| Crystal | Case | Theory | Density [g/cm³] | Cohesive energy [eV/atom] |
|---|---|---|---|---|
| double perovskite Ba2LuSbO6 | spin polarisation off | r2SCAN | 7.57 | 5.75 |